Calculated properties

amorphous HfO2 on an amorphous SiO2 substrate, Ti on Hf's site (charge -3; spin moment 1 μB; at the interface; nearest its centre are Ti at 0.0 Å, O at 2.0 Å and O at 2.0 Å) in a stack by PBEsol on HSE06 geometries (remark: atoms' shifts narrowly missed their lab check; one small model of the interface; includes a wider rearrangement of the stack; atoms move off their sites) → initial-state O 1s XPS shift produced by the defect at a single atomic site 3.6 Å from its center -0.70 eV, initial-state O 1s XPS shift produced by the defect at a single atomic site 3.7 Å from its center -1.02 eV, initial-state Hf 4f XPS shift produced by the defect at a single atomic site 3.7 Å from its center -0.24 eV
O-enriched TiN(001)/monoclinic HfO2(010)/TiN(001) heterostructure (O excess of 7.5 nm⁻²), O vacancy (4.4 Å into the monoclinic HfO2(010) from the electrode's outer plane; nearest its centre are O at 2.0 Å, O at 2.1 Å and Hf at 2.2 Å) in a stack by PBEsol on r2SCAN geometries (remark: atoms' shifts narrowly missed their lab check; one small model of the interface) → initial-state O 1s XPS shift produced by the defect at a single atomic site 2.0 Å from its center 0.74 eV, initial-state O 1s XPS shift produced by the defect at a single atomic site 2.1 Å from its center 0.20 eV, initial-state Hf 4f XPS shift produced by the defect at a single atomic site 2.2 Å from its center 0.51 eV, initial-state Hf 4f BE shift due to the defect for the atom with the lower of 2 distinct values 2.3 Å from its center -0.03 eV, defect-induced Hf 4f BE shift without final-state effects (one atom 2.3 Å from the defect center, higher signed value of the 2 site types there) 0.15 eV, initial-state O 1s BE shift due to the defect for the atom with the lower of 2 distinct values 2.5 Å from its center 0.11 eV
SiO2 layer on the 4H-SiC(11-20) surface, Si dangling bond (backed by three C) (charge -1; 0.6 Å into the 4H-SiC from the interface; nearest its centre are Si at 0.0 Å, C at 1.9 Å and C at 2.0 Å) in a stack by PBEsol on HSE06 geometries (remark: atoms' shifts narrowly missed their lab check; one small model of the interface) → initial-state O 1s XPS shift produced by the defect at a single atomic site 3.3 Å from its center -0.56 eV, initial-state C 1s XPS shift produced by the defect at a single atomic site 3.4 Å from its center -0.44 eV, initial-state O 1s XPS shift produced by the defect at a single atomic site 3.4 Å from its center -0.53 eV
SiO2 on Si(001) (model 3), interstitial H (charge -1; 4.5 Å into the amorphous SiO2 from the interface; nearest its centre are H at 0.0 Å, Si at 1.5 Å and O at 2.3 Å) in a stack by PBEsol on HSE06 geometries (remark: atoms' shifts narrowly missed their lab check; one small model of the interface) → initial-state O 1s XPS shift produced by the defect at a single atomic site 3.7 Å from its center -0.39 eV, initial-state Si 2p XPS shift produced by the defect at a single atomic site 3.7 Å from its center -0.39 eV, initial-state Si 2p XPS shift produced by the defect at a single atomic site 3.8 Å from its center -0.52 eV